First-principles data

## monoclinic PtSnS₄ (No. 12), ultrathin sheet, 2-layer
LDA results
cleavage energy: 0.30 J/m2